First-principles data

Al2Cu (P-3m1), substitutional Co on the Cu site, 1 in 9
functional: DFT-PBEsol
remark: doubtful
density of states within about 0.4 eV of the Fermi level: 0.310 states/eV per atom

NaAlGe (P4/nmm), (100) facet, 8.3 Å film
functional: DFT-PBEsol
surface energy: 0.64 J/m²

FeSe (P63/mmc), (10-10) surface, 6.4 Å film
functional: DFT-PBEsol
surface energy: 0.78 J/m²

TaNb2N3 (P-6m2), Bi substituting for Nb, under +1.5% of biaxial strain in the (0001) plane, 1 in 8
functional: vdW-DF-cx
remark: doubtful: it includes the strain energy of another functional's geometry
substitution energy: 7.15 eV

AgTlSe (Pnma), (010) facet, 6.9 Å film
functional: DFT-r2SCAN
surface energy: 0.29 J/m²

hafnium ditelluride (HfTe2) (P-3m1)
functional: PET-OMAD-S (machine-learned potential)
remark: doubtful: it includes the strain energy of another functional's geometry
formation energy: -0.83 eV per atom

copper indium diselenide (CuInSe2) (P-4m2), substitutional Sn on the In site, 1 in 8
functional: DFT-r2SCAN
lattice constant a: 4.143 Å
lattice constant c: 5.781 Å
mean distance from the doped site to its 4 nearest neighbours: 2.728 Å
change in volume per atom: 0.930 %

Si7Ge (P-43m)
functional: PBE0
computed band gap: 1.87 eV